* Ag2 Ge1 Hg1 Se4 (space group Pmn21): r²SCAN density 6.290 g/cm³, mean distance to the nearest neighbour 2.472 Å, lattice constant a 8.243 Å, lattice constant b 7.372 Å, lattice constant c 6.993 Å, mean distance from the Ge site to its 4 nearest neighbours 2.384 Å
* Be1 Pb3 S1 Se3 (space group Cm): HISS volume 28 Å³/atom